CaZn2P2 (calcium zinc phosphide) (#164), neutral zinc monovacancy, at the Zn-rich extreme by r²SCAN → defect formation energy 1.86 eV
MgSc2Zr4O12 (P-1), neutral O vacancy, O-rich by r²SCAN → defect formation energy 6.51 eV
ZrGe2O6 (#136), neutral oxygen monovacancy, at the O-rich extreme by r²SCAN → defect formation energy 4.73 eV
YFeGe2O7 (#12), neutral oxygen monovacancy, at the O-rich extreme by r2SCAN+U → defect formation energy 3.76 eV
Sb2AsTe (R-3m), neutral Sb vacancy, Sb-rich by r2SCAN+rVV10 → defect formation energy -0.35 eV
CdAlSbSe (#29), neutral selenium monovacancy, at the Se-rich extreme by r2SCAN+rVV10 → defect formation energy 3.28 eV
Pd-Al compound PdAl3 (#11), neutral palladium monovacancy, at the Pd-rich extreme by r²SCAN → defect formation energy 2.49 eV
Ag2MgSiSe3S (#8), neutral sulfur monovacancy, at the S-rich extreme by r²SCAN → defect formation energy 2.52 eV
AgCuZnGeTe4 (#82), neutral tellurium monovacancy, at the Te-rich extreme by r2SCAN+rVV10 → defect formation energy 1.85 eV
Al2Te2Se (#9), neutral selenium monovacancy, at the Se-rich extreme by r2SCAN+rVV10 → defect formation energy 2.49 eV
Li2Mo3S4 (lithium molybdenum sulfide) (#1), neutral sulfur monovacancy, at the S-rich extreme by r²SCAN → defect formation energy 3.89 eV
Ca-Au-Bi compound Ca3Au2Bi2 (#65), neutral bismuth monovacancy, at the Bi-rich extreme by r2SCAN+rVV10 → defect formation energy 1.51 eV
TiRhSi (titanium rhodium silicide) (#62), neutral titanium monovacancy, at the Ti-rich extreme by r²SCAN → defect formation energy 3.34 eV
Zr3AgN (zirconium silver nitride) (#63), neutral nitrogen monovacancy, at the N-rich extreme by r²SCAN → defect formation energy 4.79 eV
MgZrO3 (magnesium zirconium oxide) (#148), neutral magnesium monovacancy, at the Mg-rich extreme by r²SCAN → defect formation energy 9.46 eV
KNa2BaFeTi3Si4O18 (#1), neutral oxygen monovacancy, at the O-rich extreme by r2SCAN+U → defect formation energy 2.77 eV
EuRh2B2N (#139), neutral nitrogen monovacancy, at the N-rich extreme by r²SCAN → defect formation energy 2.20 eV
HfSn2O6 (hafnium tin oxide) (#58), neutral oxygen monovacancy, at the O-rich extreme by r²SCAN → defect formation energy 4.68 eV
ZnAl10O16 (zinc aluminum oxide) (#160), neutral oxygen monovacancy, at the O-rich extreme by r²SCAN → defect formation energy 6.15 eV
Mg-Ir-In compound MgIrIn (#47), neutral indium monovacancy, at the In-rich extreme by r²SCAN → defect formation energy 2.47 eV
Sr5Ti2N6 (strontium titanium nitride) (#15), neutral nitrogen monovacancy, at the N-rich extreme by r²SCAN → defect formation energy 3.44 eV
PrCoC2 (praseodymium cobalt carbide) (#9), neutral carbon monovacancy, at the C-rich extreme by r²SCAN → defect formation energy 1.74 eV
Sm2PdO4 (Cmce), neutral O vacancy, O-rich by r²SCAN → defect formation energy 2.18 eV
YAg7Al5 (Imm2), neutral Al vacancy, Al-rich by r²SCAN → defect formation energy 1.01 eV
ilmenite-type ZnSnO3 (R-3), neutral Sn vacancy, Sn-rich by r²SCAN → defect formation energy 9.75 eV
CaTiN2 (calcium titanium nitride) (#129), neutral nitrogen monovacancy, at the N-rich extreme by r²SCAN → defect formation energy 2.70 eV
MgInCrS4 (magnesium indium chromium sulfide) (#74), neutral chromium monovacancy, at the Cr-rich extreme by r²SCAN → defect formation energy 5.82 eV
Nb2GeC MAX phase, neutral carbon monovacancy, at the C-rich extreme by r²SCAN → defect formation energy 2.23 eV
Ti3Rh5 (Pbam), neutral Rh vacancy, Rh-rich by r²SCAN → defect formation energy 2.03 eV
Ho3GeSi4 (P-62c), neutral Si vacancy, Si-rich by PBEsol → defect formation energy 1.23 eV
Bi2SbSe3 (#164), neutral bismuth monovacancy, at the Bi-rich extreme by r2SCAN+rVV10 → defect formation energy 1.38 eV
Mn-Al compound Mn2Al13 (#2), neutral manganese monovacancy, at the Mn-rich extreme by r²SCAN → defect formation energy 1.68 eV